Calculated properties

According to mBEEF, a neutral aluminum-site vacancy (site 5 of 5) in monoclinic Ga3Al5N7As [Cm, monoclinic] (32-atom supercell) has an average DOS within approximately ±0.4 eV of the Fermi level of 0.215 states/eV per atom.
According to HSE06, zinc replacing cobalt (site 1 of 3) in orthorhombic La2Co3NiSi4 [C222, orthorhombic] (1 out of 9) has an average DOS within approximately ±0.4 eV of the Fermi level of 0.279 states/eV per atom, a spin polarisation in the vicinity of the Fermi level of -0.49 % and a largest local magnetic moment (spin contribution) of 1.891 μ_B.
According to BEEF-vdW, iodine replacing sulfur (site 1 of 6) in trigonal WVS3Se [P3m1, trigonal] (1 out of 18) has an average DOS within approximately ±0.4 eV of the Fermi level of 0.336 states/eV per atom, a spin polarisation in the vicinity of the Fermi level of -30.90 %, a cell spin magnetic moment of 4.699 μ_B and a largest local magnetic moment (spin contribution) of 0.769 μ_B.
According to r²SCAN+SOC, copper replacing gold in cubic Au12Ge [Im-3, cubic] (4.17% Cu doping) (remark: doubtful) has an average DOS within approximately ±0.4 eV of the Fermi level of 0.350 states/eV per atom.
According to PBEsol, trigonal Fe3Co5 [P3m1, trigonal] has an average DOS within approximately ±0.4 eV of the Fermi level of 1.353 states/eV per atom, a spin polarisation in the vicinity of the Fermi level of -8.01 % and a largest local magnetic moment (spin contribution) of 2.092 μ_B.
According to r²SCAN+SOC, orthorhombic Ge5Si4C [Imm2, orthorhombic] (remark: doubtful: the average over energy may be far from the value at the Fermi level itself, and can even change the other way) has an average DOS within approximately ±0.4 eV of the Fermi level of 0.056 states/eV per atom.
At the AM05 level, a neutral zirconium-site vacancy (14-fold site) in cubic Zr4O [Pm-3m, cubic] (40-atom supercell) shows an average DOS within approximately ±0.4 eV of the Fermi level of 0.862 states/eV per atom.
At the PBEsol level, trigonal Sr2AuIn6 [P-3, trigonal] shows an average DOS within approximately ±0.4 eV of the Fermi level of 0.476 states/eV per atom.
According to PBEsol, Co3Si2 [P-6m2] has an average DOS within approximately ±0.4 eV of the Fermi level of 1.016 states/eV per atom, a spin polarisation in the vicinity of the Fermi level of -25.84 % and a largest local magnetic moment (spin contribution) of 0.526 μ_B.
At the HSE06 level, tetragonal MgTi2Rh3 [P4/mmm, tetragonal] shows an average DOS within approximately ±0.4 eV of the Fermi level of 0.500 states/eV per atom.
According to PBEsol, monoclinic SrTl2P2 [C2/m, monoclinic] has an average DOS within approximately ±0.4 eV of the Fermi level of 0.082 states/eV per atom.
According to PBEsol, rhombohedral Sc2Cu3Ga [R-3m, rhombohedral] has an average DOS within approximately ±0.4 eV of the Fermi level of 0.832 states/eV per atom.
At the r2SCAN level, a neutral hafnium-site vacancy in hexagonal HfMoN2 [P-6m2, hexagonal] (32-atom supercell) shows an average DOS within approximately ±0.4 eV of the Fermi level of 0.333 states/eV per atom.
At the r2SCAN level, a neutral magnesium-site vacancy in cubic MgZrCu4 [F-43m, cubic] (24-atom supercell) shows an average DOS within approximately ±0.4 eV of the Fermi level of 0.525 states/eV per atom.
According to MS1, tetragonal Ta5Sb4 [I4/m, tetragonal] has an average DOS within approximately ±0.4 eV of the Fermi level of 0.395 states/eV per atom.
According to PBEsol, antimony replacing bismuth (next to 3 Al and 1 Ga) in rhombohedral ordered Ga0.5Al0.5Bi [R3m, rhombohedral] (1 out of 14) (remark: doubtful: the k-mesh, or the interpolation on it, may be too coarse) has an average DOS within approximately ±0.4 eV of the Fermi level of 0.105 states/eV per atom.
At the AM05 level, a neutral oxygen self-interstitial in cubic Ba4Cu3O6Se [Im-3m, cubic] (28-atom supercell) shows an average DOS within approximately ±0.4 eV of the Fermi level of 0.170 states/eV per atom.
At the r²SCAN-L level, a neutral K interstitial in trigonal BaSi2 [P-3m1] (54-atom cell) (remark: doubtful: the cells may differ in a second way, such as a distortion that only some of them made, so their differences needn't come from the stated change) shows an average DOS within approximately ±0.4 eV of the Fermi level of 0.322 states/eV per atom.
At the HSE06 level, cubic Nb3Mo13 [Pm-3m, cubic] shows an average DOS within approximately ±0.4 eV of the Fermi level of 0.387 states/eV per atom.
According to r2SCAN, gold replacing bismuth in monoclinic Sc4GeCBi [P21/m, monoclinic] (1 out of 4) has an average DOS within approximately ±0.4 eV of the Fermi level of 0.383 states/eV per atom.
According to PBEsol, Si substituting for Sb in PdNiSb [F-43m] (1 in 8) has an average DOS within approximately ±0.4 eV of the Fermi level of 0.668 states/eV per atom.
At the PBEsol level, hexagonal Co7Pd3 [P-6m2, hexagonal] shows an average DOS within approximately ±0.4 eV of the Fermi level of 1.038 states/eV per atom, a spin polarisation in the vicinity of the Fermi level of -62.45 %, a G_H of 95.08 GPa, a polycrystalline Young's modulus (Hill) of 249.8 GPa, a C11 of 368.1 GPa and a C12 of 173.6 GPa.
According to HSE06, Li substituting for Ru in hcp Ru [P63/mmc] (1 in 36) has an average DOS within approximately ±0.4 eV of the Fermi level of 0.633 states/eV per atom.
At the rMS-RPBEl level, Hf substituting for Ti in TiClI2 [Ama2] (1 in 8) (remark: doubtful: the cells may differ in a second way, such as a distortion that only some of them made, so their differences needn't come from the stated change) shows an average DOS within approximately ±0.4 eV of the Fermi level of 0.401 states/eV per atom, a spin polarisation in the vicinity of the Fermi level of 62.63 % and a largest local magnetic moment (spin contribution) of 1.049 μ_B.
According to r²SCAN+SOC, tetragonal BaCaIr2N2 [P-4m2, tetragonal] has an average DOS within approximately ±0.4 eV of the Fermi level of 0.318 states/eV per atom.
According to HSE06, a neutral oxygen-site vacancy (site 2 of 4) in tetragonal Sr3HfNb2O9 [P4/mmm, tetragonal] (30-atom supercell) has an average DOS within approximately ±0.4 eV of the Fermi level of 0.153 states/eV per atom.
According to r²SCAN+SOC, a neutral hydrogen interstitial in monoclinic Pd4AuAl [C2/m, monoclinic] (36-atom supercell) has an average DOS within approximately ±0.4 eV of the Fermi level of 0.460 states/eV per atom.
At the PBEsol level, hexagonal SrCu3Si2 [P63/mmc, hexagonal] shows an average DOS within approximately ±0.4 eV of the Fermi level of 0.371 states/eV per atom.
At the mBEEF level, phosphorus replacing sulfur (4-fold site) in hexagonal CuS (16.7% P doping) shows an average DOS within approximately ±0.4 eV of the Fermi level of 0.341 states/eV per atom.
At the BEEF-vdW level, a two-dimensional (2D) nanosheet of SnSb3Te6 (remark: doubtful) shows an average DOS within approximately ±0.4 eV of the Fermi level of 0.373 states/eV per atom.
According to r²SCAN+rVV10, monoclinic Ti2MnSe4S2 [C2/m, monoclinic] has an average DOS within approximately ±0.4 eV of the Fermi level of 0.243 states/eV per atom, a spin polarisation in the vicinity of the Fermi level of 30.20 %, a largest local magnetic moment (spin contribution) of 3.178 μ_B and a mixing energy relative to Ti2MnSe6 and Ti2MnS6 in the C2/m structure of -1.666 meV per atom.
According to r2SCAN, Ta substituting for Mo in SnMoO4 [I41md] (1 in 4) (remark: not the ground state; doubtful: the average over energy may be far from the value at the Fermi level itself, and can even change the other way) has an average DOS within approximately ±0.4 eV of the Fermi level of 0.129 states/eV per atom.